When PdTiSi2 [P2_1/m, monoclinic] is calculated with GGA-PBEsol, the N(E) within ~0.2 eV of E_F is 0.333 states/eV per atom.

When Pd2SrAsP [Fmm2, orthorhombic] is calculated with GGA-PBEsol, the N(E) within ~0.4 eV of E_F is 0.423 states/eV per atom.

We ran r²SCAN+D3(BJ)-ATM+SOC on Sn2CuAu [P-3m1, trigonal] and found that its N(E) within ~0.4 eV of E_F is 0.326 states/eV per atom.

We ran PBE+D3(BJ) on a (0001)-oriented AlInTe3 surface [R-3, rhombohedral] (6.5 Å thick film) and found that its CBM depth below vacuum is 4.7 eV.